a-Si0.8Mg0.2O1.8/InGaP2 by dielectric-dependent PBE0 (remark: a learned potential made the glass; this method failed its lab check) => computed band-gap energy of the gate insulator 8.707 eV
a-Ti0.6Be0.4O1.37N0.15/GaN by dielectric-dependent PBE0 (remark: a learned potential made the glass) => computed band-gap energy of the gate insulator 4.344 eV
a-Si0.8Hf0.2O2/Si by dielectric-dependent PBE0 (remark: a learned potential made the glass; this method failed its lab check) => computed band-gap energy of the gate insulator 8.956 eV
a-Ta0.9La0.1O2.4/1L-MoS2 by dielectric-dependent PBE0 (remark: a learned potential made the glass; this method failed its lab check) => computed band-gap energy of the gate insulator 5.572 eV
a-Ti0.9Hf0.1O1.45N0.36/4H-SiC by dielectric-dependent PBE0 (remark: a learned potential made the glass) => computed band-gap energy of the gate insulator 3.439 eV
a-AlNbO4/1L-WSe2 by dielectric-dependent PBE0 (remark: a learned potential made the glass; this method failed its lab check) => computed band-gap energy of the gate insulator 5.867 eV
a-Be0.8Ta0.2O1.11N0.12/Ge by dielectric-dependent PBE0 (remark: a learned potential made the glass; this method failed its lab check) => computed band-gap energy of the gate insulator 5.963 eV
amorphous ZrO2 on Ge by dielectric-dependent PBE0 (remark: a learned potential made the glass; this method failed its lab check) => computed band-gap energy of the gate insulator 5.448 eV
a-Zr0.7Si0.3O1.71N0.19/GaN by dielectric-dependent PBE0 (remark: a learned potential made the glass) => computed band-gap energy of the gate insulator 5.682 eV
a-Ta0.9Nb0.1O2.14N0.24/1L-WSe2 by dielectric-dependent PBE0 (remark: a learned potential made the glass; this method failed its lab check) => computed band-gap energy of the gate insulator 4.583 eV
a-Be0.6P0.4O1.6/SiGe3 by dielectric-dependent PBE0 (remark: a learned potential made the glass; this method failed its lab check) => computed band-gap energy of the gate insulator 9.491 eV
amorphous Nd2Zr2O7 on 4H-SiC by dielectric-dependent PBE0 (remark: a learned potential made the glass; 4f levels left out) => computed band-gap energy of the gate insulator 5.540 eV
amorphous Al0.7Si0.3N1.1 on 4H-SiC by dielectric-dependent PBE0 (remark: a learned potential made the glass) => computed band-gap energy of the gate insulator 4.214 eV
amorphous In0.7Ti0.3O1.2N0.3 on 4H-SiC by dielectric-dependent PBE0 (remark: a learned potential made the glass) => computed band-gap energy of the gate insulator 2.748 eV
a-Nb0.7Er0.3O2.2/4H-SiC by dielectric-dependent PBE0 (remark: a learned potential made the glass; 4f levels left out) => computed band-gap energy of the gate insulator 5.183 eV
a-Al0.5Ta0.5O1.45N0.36/GaN by dielectric-dependent PBE0 (remark: a learned potential made the glass) => computed band-gap energy of the gate insulator 4.769 eV
a-Ta0.8Nb0.2O1.52N0.65/1L-MoS2 by dielectric-dependent PBE0 (remark: a learned potential made the glass; this method failed its lab check) => computed band-gap energy of the gate insulator 3.644 eV
a-In0.5Ta0.5O1.71N0.19/4H-SiC by dielectric-dependent PBE0 (remark: a learned potential made the glass) => computed band-gap energy of the gate insulator 4.150 eV
a-AlDyO3/GaN by dielectric-dependent PBE0 (remark: a learned potential made the glass; 4f levels left out) => computed band-gap energy of the gate insulator 6.302 eV
a-B2Hf2O7/4H-SiC by dielectric-dependent PBE0 (remark: a learned potential made the glass) => computed band-gap energy of the gate insulator 7.322 eV
a-Ge0.9Al0.1O1.67N0.19/Si by dielectric-dependent PBE0 (remark: a learned potential made the glass; this method failed its lab check) => computed band-gap energy of the gate insulator 5.764 eV
a-Hf0.9Nb0.1O2.05/GaN by dielectric-dependent PBE0 (remark: a learned potential made the glass) => computed band-gap energy of the gate insulator 5.883 eV
a-Ta0.9Ga0.1O2.4/4H-SiC by dielectric-dependent PBE0 (remark: a learned potential made the glass) => computed band-gap energy of the gate insulator 5.656 eV
amorphous Nb1O1.82N0.45 on monolayer MoSe2 by dielectric-dependent PBE0 (remark: a learned potential made the glass; this method failed its lab check) => computed band-gap energy of the gate insulator 3.743 eV